Calculated properties

HfTi2PtN (P4/mmm) was studied in r²SCAN, where its Ti–N nearest-neighbor distance equals 2.05 Å, its Hf–N nearest-neighbor distance equals 2.18 Å and its Hf–Pt nearest-neighbor distance equals 2.89 Å.
NaBiMoO$_{4}$(SO$_{4}$) (No. 82) was studied in r2SCAN shifted to the HSE06 gap, where its n(0) equals 2.05, its ε$_{inf}$ equals 4.18, its refractive index at 589 nm equals 2.10, its long-wavelength birefringence equals 0.010, its Δn at 589 nm equals 0.010 and its V$_{d}$ equals 26.
Nb$_{8}$Ru (No. 139) was studied in r²SCAN, where its ratio of absorption cross-section to particle volume for a small sphere suspended in water at wavelengths of 400 to 700 nm equals 11 μm²/μm³ and its ratio of absorption cross-section to particle volume for a small sphere suspended in water at wavelengths of 700 to 1350 nm equals 3.7 μm²/μm³.
BiAlRuO$_{6}$ (No. 102) was studied in r²SCAN, where its maximum sphere-projected spin moment equals 1.15 Bohr magnetons and its altermagnetic stabilisation energy, min E$_{other}$ − min E$_{AM}$ equals -18 meV per magnetic atom.
Within r2SCAN+U shifted to the HSE06 gap, NaUI4Br2 (C2) is found to have a calculated absorption onset relative to the band gap of 0.06 eV, a direct absorption edge (α = 10 μm⁻¹) of 2.13 eV, a coefficient of direct absorption for 589 nm light of 7.2 per μm and a maximum theoretical PV efficiency for a 0.5-micrometer-thick absorber (direct absorption only) of 21.7 %.
Within r²SCAN, Na$_{2}$TiOS$_{2}$ (No. 14) is found to have an elastic stiffness C11 of 44.4 GPa, an elastic stiffness C12 of 18.8 GPa, an elastic stiffness C13 of 21.0 GPa, an elastic stiffness C22 of 56.5 GPa, an elastic stiffness C23 of 21.1 GPa and an elastic stiffness C33 of 71.3 GPa.
SrAu5Ga (I-4m2) was studied in r²SCAN, where its Au–Ga nearest-neighbor distance equals 2.66 Å, its d$_{NN}$(Au–Au) equals 2.81 Å and its Sr–Au nearest-neighbor distance equals 3.12 Å.
KBiMo$_{2}$O$_{8}$ (No. 164) was studied in r²SCAN, where its ab-plane hole mass equals 2.0 m_e and its c-axis hole mass m$_{h}$,c equals 32 m_e.
Mg$_{2}$Ga$_{9}$Al (No. 123) was studied in r²SCAN, where its formation energy per atom equals 0.01 eV atom⁻¹.
Within r²SCAN, Ca4Zn3Ge (R-3m) is found to have a worst-axis ρ$_{0λ}$ of 14.4 ×10⁻¹⁶ Ω m².
CsNpVI$_{6}$ (No. 149) was studied in HSE, where its calculated E$_{gap}$ equals 3.51 eV.
MnAu$_{14}$Al (No. 123) was studied in r²SCAN, where its DOS at the Fermi level equals 0.31 per eV per atom.
Within r²SCAN, PtRh$_{2}$Te$_{2}$ (No. 72) is found to have a mean atomic volume of 18.8 Å^3/atom.
NbV$_{5}$(PO$_{4}$)$_{6}$ (No. 1) was studied in HSE, where its maximum absolute site-projected moment within V spheres equals 2.32 Bohr magnetons.
Mg2FeTaO6 (R3) was studied in r2SCAN+U, where its mean atomic volume equals 10.6 Å^3/atom.
La$_{8}$S$_{11}$ (No. 63) was studied in HSE, where its calculated E$_{gap}$ equals 0.00 eV.